Calculated properties

Cr2TiO4 (space group C2/c), neutral Ti-on-Cr antisite, 28-atom cell; r2SCAN+rVV10 (remark: doubtful: it relaxed to a cell whose proportions differ from the given one's by over 8%); total spin magnetic moment of the cell: 2.023 μ_B; largest on-site spin moment: 3.126 μ_B
strontium monofluorophosphate (space group P2$_{1}$/c, #14), neutral V$_{Sr}$, 24-atom simulation cell; r²SCAN; total spin magnetic moment of the cell: 2 μ_B; largest on-site spin moment: 0.389 μ_B
stannite-type copper zinc silicon selenide, In$_{Zn}$, 1/4 substitution; r2SCAN+D3(BJ) (remark: doubtful); total spin magnetic moment of the cell: 0.173 μ_B; largest on-site spin moment: 0.043 μ_B
Bi$_{2}$BrS$_{4}$Sc (space group C2/m, #12), neutral S$_{Br}$, 48-atom simulation cell; OFR2; total spin magnetic moment of the cell: 1 μ_B
chalcopyrite-type zinc silicon phosphide, Ni$_{Zn}$, 1/8 substitution; r²SCAN (remark: doubtful: the moment doesn't fit the electron count, so bands are partly filled on this k-mesh); total spin magnetic moment of the cell: 1.88 μ_B; largest on-site spin moment: 0.959 μ_B
CdO$_{3}$SnZn (space group P2$_{1}$/m, #11), Cu$_{Zn}$, 1/4 substitution; LDA; total spin magnetic moment of the cell: 1 μ_B; largest on-site spin moment: 0.533 μ_B
HfO2 (space group P42/nmc), Fe substituting for Hf, 25% Fe; LDA+U; total spin magnetic moment of the cell: 4 μ_B; largest on-site spin moment: 3.720 μ_B
AsCoO$_{4}$ (space group Pnc2, #30), neutral Co$_{As}$, 48-atom simulation cell; GAM; total spin magnetic moment of the cell: 2 μ_B; largest on-site spin moment: 0.404 μ_B
Pb$_{7}$S$_{2}$Se$_{2}$Te$_{3}$ (space group C2/m, #12), neutral Li$_{i}$, 42-atom simulation cell; GGA-PBEsol (remark: doubtful); total spin magnetic moment of the cell: 0.208 μ_B; largest on-site spin moment: 0.011 μ_B
AlBN2 (space group P3m1), neutral N vacancy (next to 1 B), 36-atom cell; PBEsol+D3(BJ); total spin magnetic moment of the cell: 1 μ_B; largest on-site spin moment: 0.104 μ_B
Al$_{5}$GaP$_{6}$ (space group P31m, #157), neutral V$_{Al}$ (site 1 of 2), 36-atom simulation cell; LDA (remark: doubtful: the moment doesn't fit the electron count, so bands are partly filled on this k-mesh); total spin magnetic moment of the cell: 1.5 μ_B; largest on-site spin moment: 0.211 μ_B
β-Sr2SiO4 (space group P21/c), Rh substituting for Sr (17-fold site), 1 in 8; r²SCAN; total spin magnetic moment of the cell: 3 μ_B; largest on-site spin moment: 2.098 μ_B
zirconium molybdate (space group C2/m, #12), Ta$_{Mo}$, 1/8 substitution; DD-RSH-CAM; total spin magnetic moment of the cell: 1 μ_B; largest on-site spin moment: 0.865 μ_B
CaLa$_{2}$O$_{6}$Sn (space group R$\bar{3}$, #148), Nb$_{Sn}$, 1/4 substitution; r²SCAN; total spin magnetic moment of the cell: 1 μ_B; largest on-site spin moment: 0.608 μ_B
Cs2PdTeO6 (space group P-3m1), neutral Cs vacancy, 30-atom cell; GGA-PBEsol; total spin magnetic moment of the cell: 0.999 μ_B; largest on-site spin moment: 0.067 μ_B
cubic lanthana (space group Ia$\bar{3}$, #206), Mo$_{La}$ (site 1 of 2), 1/16 substitution; r²SCAN; total spin magnetic moment of the cell: 3 μ_B
KNCO (space group R3m), Si substituting for N, 1 in 16; GGA-PBEsol; total spin magnetic moment of the cell: 1 μ_B; largest on-site spin moment: 0.096 μ_B
Ba4SbSe2Br (space group I4/mmm), neutral Ba vacancy (next to 2 Br, 2 Sb and 2 Se), 32-atom cell; GGA-PBEsol (remark: doubtful: the moment doesn't fit the electron count, so bands are partly filled on this k-mesh); total spin magnetic moment of the cell: 0.713 μ_B; largest on-site spin moment: 0.164 μ_B
CaPbTi2O6 (space group P4mm), neutral Ca-on-Ti antisite (site 2 of 2), 40-atom cell; GGA-PBEsol (remark: doubtful); total spin magnetic moment of the cell: 0.384 μ_B; largest on-site spin moment: 0.050 μ_B
AsGdOZn (space group P4/nmm, #129), neutral As$_{Gd}$, 32-atom simulation cell; r²SCAN; total spin magnetic moment of the cell: 49 μ_B; largest on-site spin moment: 6.927 μ_B
hexagonal Sb2Te (space group P-3m1), Ti substituting for Sb (site 2 of 3), 1 in 24; HSE12s; total spin magnetic moment of the cell: 1.03 μ_B; largest on-site spin moment: 0.962 μ_B
reidite (ZrSiO4) (space group I41/a), Cd substituting for Si, 1 in 8; GGA-PBEsol; total spin magnetic moment of the cell: 1.998 μ_B; largest on-site spin moment: 0.197 μ_B
AlGa$_{3}$P$_{3}$Sb (space group R3m, #160), neutral V$_{Sb}$, 32-atom simulation cell; BLYP (remark: doubtful: the moment doesn't fit the electron count, so bands are partly filled on this k-mesh); total spin magnetic moment of the cell: 0.779 μ_B; largest on-site spin moment: 0.089 μ_B
Au$_{2}$SnU (space group R$\bar{3}$m, #166), Ga$_{Sn}$, 1/8 substitution; r²SCAN; total spin magnetic moment of the cell: 0.000 μ_B
AuAgC4N4 (space group P2/c), Hg substituting for Ag, 1 in 4; r2SCAN+D4; total spin magnetic moment of the cell: 1 μ_B; largest on-site spin moment: 0.319 μ_B
Ag$_{2}$FeGeSe$_{4}$ (space group Pmn2$_{1}$, #31), neutral V$_{Se}$ (site 3 of 3), 32-atom simulation cell; r²SCAN; total spin magnetic moment of the cell: 0.004 μ_B; largest on-site spin moment: 3.359 μ_B
RuAgF6 (space group P-31c), O substituting for F, 8.33% O; LDA; total spin magnetic moment of the cell: 3 μ_B; largest on-site spin moment: 1.855 μ_B
Al$_{2}$InN$_{3}$ (space group Cc, #9), neutral V$_{N}$ (site 2 of 3), 36-atom simulation cell; r2SCAN+D4; total spin magnetic moment of the cell: 1 μ_B; largest on-site spin moment: 0.049 μ_B
zinc telluride (space group F$\bar{4}$3m, #216), Hf$_{Zn}$, 25% Hf doping; BEEF-vdW (remark: doubtful: the moment doesn't fit the electron count, so bands are partly filled on this k-mesh); total spin magnetic moment of the cell: 1.519 μ_B; largest on-site spin moment: 0.661 μ_B
AgF$_{6}$FeK (space group C2, #5), neutral V$_{F}$ (site 2 of 3), 27-atom simulation cell; TASK; total spin magnetic moment of the cell: 13 μ_B; largest on-site spin moment: 4.351 μ_B
PbRb$_{2}$Te$_{2}$ (space group Ibam, #72), In$_{Pb}$, 1/6 substitution; r²SCAN; total spin magnetic moment of the cell: 1 μ_B; largest on-site spin moment: 0.213 μ_B
KO$_{2}$Sc (space group P6$_{3}$/mmc, #194), N$_{O}$, 1/16 substitution; r²SCAN; total spin magnetic moment of the cell: 1 μ_B; largest on-site spin moment: 0.718 μ_B